Calculated properties

amorphous In-Ga mixed oxide with a molar In-to-Ga ratio of 1:2, O atom (bonded to 3 Ga; 2.37 Å from the defect) at an O vacancy holding one H (charge -1; as H on metal; the missing O was bonded to 1 In and 3 Ga; nearest metals Ga at 1.4 Å, Ga at 2.0 Å, Ga at 2.3 Å, In at 3.1 Å and Ga at 3.3 Å); r²SCAN (remark: such values missed their lab check; a learned potential made the glass; metals trap two of the electrons, and in HSE06 such forms are almost never as stable as charge +1); quadrupole coupling C_Q of ¹⁷O 5.43 MHz; field-gradient asymmetry η 0.19